Computed values

compound; symmetry; case; functional; remark; result
amorphous In-Ga-O with In:Ga = 1:1; -; defect-free quenched configuration #8; r2SCAN ΔSCF; "such values missed their lab check; a learned potential made the glass"; "shift of the mean ΔBE (O 1s − In 3d) from its value in crystalline In₂O₃ 0.18 eV; change in the site-averaged binding-energy spacing ΔEB(O 1s − Ga 2p) on going from crystalline β-Ga₂O₃ to the sample -0.32 eV"
beta-Ga₂O₃; C2/m, #12; nearest-neighbor C_O–S_O pair, charge +1, spin 1/2, on the O site with 3 Ga at a mean 1.91 Å and the O site with 3 Ga at a mean 1.91 Å, about C1 symmetry, nucleus: Ga with 3 O at 1.80 to 1.82 Å and 1 S at 2.23 Å, 3.14 Å from the atom with the most spin; PBEsol on HSE06 geometries; this charge is never the stable one; "CQ(⁶⁹Ga) 27.8 MHz; net unpaired spin inside the atomic Voronoi polyhedron 0.009 electrons"
subsurface interstitial H under the Si/Ti-terminated Ti5Si3(0001) surface; -; the most weakly bound atom of an adsorbed layer of 10.4 H atoms/nm² (5 per cell), with the others left on the surface, most stable site up to 2.15 Å deep; BEEF-vdW on rescaled rev-vdW-DF2 geometries; the same calculation in rev-vdW-DF2 missed its lab check on pure metals; energy relative to adsorbed H -0.39 eV
transition state of the gas-phase protolysis Ru(CH3)Cp(CO)2 + CH3OH → Ru(CH3O)Cp(CO)2 + CH4; -; singlet PES, step 1/2; ωB97X-D3(BJ); -; "scissile Ru–C bond distance 2.29 Å; Mayer bond order of the reaction's scissile Ru–C bond 0.63; scissile H–O bond distance 1.20 Å; Mayer bond order of the reaction's scissile H–O bond 0.47; Ru-O internuclear distance for the bond formed in going from reactants to products 2.82 Å; Ru–O Mayer BO (bond made in the reaction) 0.00"
gaseous SnMe2(OH)2; -; name: dihydroxodimethyltin; G0W0@ωB97X-D3(BJ)//ωB97X-D3(BJ); not checked against measurements; "binding energy of the occupied level numbered 8 from the HOMO, degenerate sets counted once 17.1 eV; binding energy of the occupied level numbered 9 from the HOMO, degenerate sets counted once 22.7 eV; binding energy of the occupied level numbered 10 from the HOMO, degenerate sets counted once 29.8 eV"
AlN; -; nearest-neighbor C_N–Mg_Al pair, charge -1, spin 1/2, about C3v symmetry, nucleus: Al with 4 N at 1.86 to 1.91 Å, 4.92 Å from the atom with the most spin, mean of 3 alike; r2SCAN on HSE06 geometries; -; "²⁷Al CQ -1.84 MHz; net unpaired spin inside the atomic Voronoi polyhedron 0.002 electrons"
amorphous InGaZnO4; -; "Zn atom (neighbours O at 1.97, 1.97, 1.99 and 1.99 Å; nearest metal Zn at 2.84 Å; 4.66 Å from the defect) at an O vacancy holding one H (charge 0; as H on metal; the missing O was bonded to 1 In, 1 Ga and 2 Zn; nearest metals Ga at 2.0 Å, Zn at 2.2 Å, In at 2.3 Å, Zn at 2.4 Å and In at 3.5 Å)"; LAK on r2SCAN geometries; "not checked against measurements; a learned potential made the glass; it may ionize in a larger cell; the isotropic part lacks core polarization; this form is never the stable one in HSE06"; "A_iso(⁶⁷Zn) 25.2 MHz; smallest-magnitude ⁶⁷Zn A-tensor principal component 24.4 MHz; ⁶⁷Zn hyperfine principal value (intermediate in magnitude) 24.5 MHz; zinc-67 principal hyperfine parameter A of largest magnitude 26.7 MHz"
hexagonal Ti; P6₃/mmc, #194; Ru solute; optB86b-vdW on r2SCAN geometries; "the same calculation in r2SCAN missed its lab check on differences between solutes; this route is in doubt"; Q_vac (equilibrium, from the most stable site) 2.60 eV
the reaction AlH2(Cp)* → AlH2* + (Cp)* on Al/Cu-terminated θ-CuAl2(101); -; -; harmonic transition-state theory on optB88-vdW//rev-vdW-DF2; "the same calculation in rev-vdW-DF2 missed its lab check on barriers; no saddle was found on the path"; "200 °C forward rate constant, log10(k/s⁻¹) 7.1; 300 °C forward rate constant, log10(k/s⁻¹) 8.2; 400 °C forward rate constant, log10(k/s⁻¹) 9.0; log10 of the backward rate constant in site⁻¹ s⁻¹ at 300 °C and unit coverages 8.9; common logarithm of the reaction probability per molecule striking the surface from the gas at 300 °C 0.0"
aluminum silicate model compound SiF₃-OAl(OH)₂(H₂O) undergoing Si–O cleavage by H₃PO₄ in aqueous medium; -; microsolvated by 3 extra waters, 1 mol/L etchant, associative route; r2SCAN-D4/SMD//B3LYP-D4; "this method missed its lab check; includes the metal's uptake of water; the metal may hold too few waters; forms with a further bridge, which can be much lower, were left out"; "ΔG(separated reactants → reactant complex) at 25 °C -34.8 kJ mol⁻¹; ΔG_TS1 referenced to the separate reactants (Si–O bond making and H transfer, T = 25 °C) -7.4 kJ mol⁻¹; Gibbs free energy of the first intermediate (adduct) relative to the separated reactants at 25 °C -38.6 kJ mol⁻¹; G(TS2, 2 H transfers) − G(separated reactants) at 25 °C -7.4 kJ mol⁻¹; second-intermediate free energy referenced to the free reactants (adduct, 25 °C) -16.0 kJ mol⁻¹; ΔG(TS3, Si–O formation) vs. separated reactants at 25 °C -8.3 kJ mol⁻¹"
InP(110) surface without adsorbates; -; reaction ZnEt2 → ZnEt* + Et* (dissociative adsorption), 1.47 nm² surface cell; rev-vdW-DF2//r2SCAN+rVV10; not checked against measurements; "energy of adsorption before reaction, with negative values for bound states -0.81 eV; reaction energy relative to the separated reactants -1.22 eV; E(product, best site found) − E(separated reactants) -1.30 eV"
gas-phase dissociative ionization e⁻ + Y(NH2)(NEtMe)2 → Y(NH2)(NEtMe) + NEtMe⁺ (rearranged) + 2 e⁻; -; -; B2GP-PLYP-D3(BJ)//ωB97X-D3(BJ); not checked against measurements; thermochemical reaction threshold ΔE(0 K) 8.77 eV
amorphous In-Zn-O with In:Zn = 2:1; -; "In atom (neighbours O at 2.12, 2.20, 2.22, 2.26 and 2.44 Å; H at 1.81 Å; nearest metal Zn at 3.19 Å; 1.8 Å from the defect) at interstitial H (charge -1; as H on metal; nearest metals In at 1.8 Å, Zn at 2.2 Å, Zn at 2.5 Å, In at 2.7 Å and In at 3.0 Å)"; LAK on r2SCAN geometries; "such values missed their lab check, which had only other elements; a learned potential made the glass; usually not the lowest form at this charge; includes a lasting rearrangement of the glass"; "C_Q (e²qQ/h) of ¹¹⁵In -307 MHz; asymmetry parameter η of the electric field gradient tensor 0.60"
the reaction Si2H6* → SiH3SiH2* + H* on Si-terminated MnP-type RhSi(011) (axes b < a < c) precovered with 12.6 Si per nm²; -; 1.58 nm² cell; RPBE//rev-vdW-DF2; "the search may have missed a lower arrangement of the layer; the reactant is unbound in this method, so this means little"; Ea from the adsorbed reactant 0.38 eV
cleavage of SiF₄* into SiF₃* and F* on CsCl-structured RuSi(110) with Ru/Si termination and 14.4 preadsorbed Si per nm²; -; surface cell area 0.97 nm²; optB88-vdW//rev-vdW-DF2; "the same calculation in rev-vdW-DF2 missed its lab check on clean surfaces' barriers; the surface itself rearranges"; reverse reaction barrier with respect to separately adsorbed products 1.28 eV
reaction 5 TaCl5(g) + 7/2 H2(g) + 6 NH3(g) → Ta5N6(s) + 25 HCl(g); -; -; RPBE//rev-vdW-DF2; this method missed its lab check, putting depositions too far uphill; "ΔE_elec of reaction 13.31 eV; reaction free energy ΔG(T = 200 °C, pi = 1 bar for each gas) 5.53 eV; reaction free energy ΔG(T = 300 °C, pi = 1 bar for each gas) 4.29 eV; reaction free energy ΔG(T = 400 °C, pi = 1 bar for each gas) 3.02 eV"